Mg2Cd2Se2TeS in P1
functional: r2SCAN+D4
maximum zone-centre vibrational frequency of the computational cell: 329.0 1/cm
E_mix (ref. MgCdSeTe and MgCdSeS, both Cc): 11.43 meV atom⁻¹

Li2MgBr2Cl2 in Cmmm
functional: HSE
maximum zone-centre vibrational frequency of the computational cell: 350.4 1/cm
E_mix (ref. Li2MgBr4 and Li2MgCl4, both Cmmm): 10.24 meV atom⁻¹